At the rev-vdW-DF2 level, TaCl5 adsorbed on bare Cu(111) (coverage 1.14 per nm², intact) shows a shortest bond length between an Ta atom of the adsorbate and an Cu atom of the surface of 2.60 Å.